{"formula": "orthorhombic Ag₂ZnSnS₄", "sg": "Pmn2₁, #31", "xc": "r2SCAN meta-GGA", "average volume per atom [Å³ per atom]": 23}
{"formula": "rhombohedral Y₃Pd₄", "sg": "R3̄, #148", "case": "ε_[0001] = +4.5%, uniaxial", "xc": "PET-MAD-S 1.6 (machine-learned potential)", "elastic strain energy [meV/atom]": 9.551, "uniaxial tensile stress (negative in compression) [GPa]": 3.188}